Computed values

GaMe3 adsorbed on α-cristobalite SiO2(101) with 4.9 single silanols per nm², associative (non-dissociative) adsorption at 0.61 nm⁻² / CCSD(T)-corrected RPA+rSE//r²SCAN+rVV10 (remark: not checked against measurements) / energy of adsorption, negative when adsorption is favorable -0.72 eV
TaCl₅ on the fully Si–H terminated Si(111) surface, associative (non-dissociative) adsorption at 0.87 nm⁻² / ωB97M-V//r²SCAN+rVV10 (remark: not checked against measurements) / energy of adsorption, negative when adsorption is favorable -0.49 eV
SiMe2(NMe2)2 adsorbed on amorphous Al2O3 with 7.2 OH per nm², associative (non-dissociative) adsorption at 0.90 nm⁻² / RPBE-D3//r²SCAN+rVV10 (remark: not checked against measurements; one small patch, and a learned potential made the glass; the surface is metastable, as it has a lower form) / energy of adsorption, negative when adsorption is favorable -1.40 eV
MoCp(CO)2(NO) adsorbed on Mo(110) precovered with 1.1 (Cp) per nm², surface cell area 1.75 nm² / RPBE//rev-vdW-DF2 (remark: the same calculation in rev-vdW-DF2 missed its lab check on clean surfaces; it may split as it lands) / Ead (negative = bound) -3.41 eV
Mo(C₆H₆)₂/Cu₂O(111), clean surface, associative (non-dissociative) adsorption at 0.81 nm⁻² / HSE06-D3//r²SCAN+rVV10 (remark: not checked against measurements; at best metastable, as a reacted form is lower in r2SCAN+rVV10) / energy of adsorption, negative when adsorption is favorable -1.46 eV
N₂ on the hydroxylated (1̄11) facet of monoclinic-phase HfO₂ bearing both terminal (2.3 nm⁻²) and bridging (2.3 nm⁻²) OH, associative (non-dissociative) adsorption at 0.76 nm⁻² / HSE06-D3//r²SCAN+rVV10 (remark: not checked against measurements) / energy of adsorption, negative when adsorption is favorable -0.36 eV
Si-terminated PtSi(011) slab (axes b < a < c) carrying adsorbed SiCl₃N(CH₃)₂ / RPBE//rev-vdW-DF2 (remark: the same calculation in rev-vdW-DF2 missed its lab check) / Ead (negative = bound) 0.42 eV / ΔEf (references: CH₄(g), NH₃(g), SiH₄(g), HCl(g), H₂(g)) 0.23 eV
surface-bound Mo(PF₃)₆ on (101̄1)-oriented hexagonal MoSi₂ with silicon termination / r²SCAN+rVV10//rev-vdW-DF2 (remark: the same calculation in rev-vdW-DF2 missed its lab check) / Ead (negative = bound) -0.62 eV / formation energy relative to Mo(s), HF(g), PH₃(g) and H₂(g) -13.36 eV
H2 adsorbed on Ru(0001) precovered with 1.3 chd per nm², 1.59 nm² cell, chd: 1,3-cyclohexadiene / RPBE//rev-vdW-DF2 (remark: the same calculation in rev-vdW-DF2 missed its lab check on clean surfaces; the search may have missed a lower arrangement of the layer) / Ead (negative = bound) -0.26 eV
C2H6 adsorbed on bare CoSi2(111), ending in a Si-Co-Si trilayer, coverage 0.91 per nm², intact / rev-vdW-DF2 (remark: not checked against measurements) / energy of adsorption, negative when adsorption is favorable -0.20 eV
SiH₃I* on the Ni-terminated δ-Ni₂Si(100) surface (axes b < a < c) / optB88-vdW//rev-vdW-DF2 (remark: the same calculation in rev-vdW-DF2 missed its lab check) / Ead (negative = bound) -2.12 eV / E_f [SiH₄(g)/HI(g)/H₂(g) reference] -2.78 eV
SiH3(NMe2) adsorbed on amorphous Si2N2O with 1.7 NH2, 3.4 OH and 3.4 NH per nm², associative (non-dissociative) adsorption at 0.85 nm⁻² / HSE06-D3//r²SCAN+rVV10 (remark: not checked against measurements; one small patch, and a learned potential made the glass; the surface is metastable, as it has a lower form) / energy of adsorption, negative when adsorption is favorable -0.68 eV
adsorbed HfF₄ on the O-terminated TiN(111) surface, where O fully occupies the next N layer and every third O carries one H, associative (non-dissociative) adsorption at 1.08 nm⁻² / vdW-DF2 (remark: not checked against measurements; an idealized termination) / energy of adsorption, negative when adsorption is favorable -1.51 eV
CO adsorbed on Rh(111) precovered with 6.0 N per nm², 1.01 nm² cell / optB88-vdW//rev-vdW-DF2 (remark: the same calculation in rev-vdW-DF2 missed its lab check on clean surfaces; the layer has a lower arrangement that the search missed) / Ead (negative = bound) -1.79 eV / change in adsorption energy relative to the clean surface (positive = weaker binding) 0.21 eV
SiH3(NMe2) adsorbed on bare rutile TiO2(110), associative (non-dissociative) adsorption at 0.87 nm⁻² / HSE06-D3//r²SCAN+rVV10 (remark: not checked against measurements; depends on the slab's thickness; at best metastable, as a reacted form is lower in r2SCAN+rVV10) / energy of adsorption, negative when adsorption is favorable -1.33 eV
XeF₂ adsorbed on the fluorinated m-ZrO₂(1̄11) surface with a surface F density of 18.0 nm⁻², associative (non-dissociative) adsorption at 0.75 nm⁻² / HSE06-D3//r²SCAN+rVV10 (remark: not checked against measurements; the surface is metastable, as it has a lower form; a bond of the surface opens) / energy of adsorption, negative when adsorption is favorable -0.98 eV